Computed values

r2SCAN run on tetragonal Bi₂ZnO₆ in P4₂/mnm finished: net magnetic moment = 0.00 μB/atom
PBEsol run on tetragonal ScNb₂Al₄ in I4/mmm finished: density = 4.58 g/cm³, energy above competing phases = 22 meV/atom, states at Fermi level = 0.44 per eV per atom
PBE0 run on Ag16CdBe7Si8Te32 in I-4 finished: band gap by PBE0 = 2.31 eV
r2SCAN run on CaZn2 in Imma finished: net magnetic moment = 0.00 μB/atom
r2SCAN run on monoclinic Ti₈C₂N in C2/m finished: bulk modulus = 162 GPa
HSE06 run on rhombohedral ZnBeS₂ in R3m finished: calculated band gap = 3.90 eV
r2SCAN run on YNi2 in Fd-3m finished: shear modulus = 51 GPa, Young's modulus = 135 GPa
r²SCAN+U run on tetragonal Sr₃FeTiO₇ in I4mm (remark: the magnetic order is undecided) finished: net magnetic moment = 0.33 μB/atom